First-principles data

Formula; Space group; Functional; Result; experiment
alpha-CdSO4; Pmn21; PBE; calculated Eg^dir 3.24 eV; -
WO2I2; Imm2, #44; HSE06; calculated Eg^dir 0.71 eV; -
MnCoS2; R-3m, #166; HSE06; calculated Eg^dir 2.31 eV; -
NaN5; Pmn21, #31; HSE06; "calculated Eg^dir 7.26 eV; density 1.76 g/cm3; E_hull (compound itself excluded from the hull) 145 meV atom⁻¹"; -
Hg3Te2Br2; I213; HSE06; calculated Eg^dir 2.66 eV; band gap 2.7 eV (cubic)
CrCoRbF6; F-43m, #216; r²SCAN; calculated Eg^dir 1.88 eV; -
TlCsO2; R-3m, #166; HSE06; calculated Eg^dir 2.28 eV; -
MnMgLa2O6; I4/m, #87; PBE; calculated Eg^dir 2.13 eV; -
Rb2SrO4; I-42d, #122; HSE06; calculated Eg^dir 4.26 eV; -
InTlRb2Br6; Fm-3m, #225; HSE06; calculated Eg^dir 3.02 eV; -
Zn3Na2S4; Ibam, #72; HSE06; calculated Eg^dir 3.45 eV; -
CdMg3Ca2As4; P3m1, #156; HSE06; calculated Eg^dir 1.82 eV; -